First-principles data

r2SCAN+U+rVV10 run on SnMoO2 (space group P2/c), at 300 K (remark: metallic, and in good metals electrons carry most of the heat; the lattice part leaves out scattering by electrons, so may be too high) finished: phonon thermal conductivity along the a axis = 5.6 W/mK, b-direction phonon thermal conductivity kph = 7.7 W/mK, lattice part of the thermal conductivity along c = 8.3 W/mK
r2SCAN run on terbium indate (TbInO3) (space group P6_3cm), at a temperature of 300 K finished: κ_lat = 13 W/mK, kL (no isotope scattering) = 13 W/mK, polycrystalline lattice thermal conductivity (100 nm grain size) = 5.9 W/mK, thermal diffusivity α (lattice only) = 5.5 mm²/s, ρc_v = 2.37 MJ/(m³ K), heat-capacity-weighted phonon–phonon linewidth in per cent of frequency = 1.8